optB88-vdW//rev-vdW-DF2 gives the splitting of the cyclic adsorbate CH₂CH₂CHCHCH into adsorbed CpH and one hydrogen adatom on the silicon-terminated (111) facet of CoSi₂ (remark: the same calculation in rev-vdW-DF2 missed its lab check) a transition-state energy relative to the adsorbed reactant of 0.66 eV.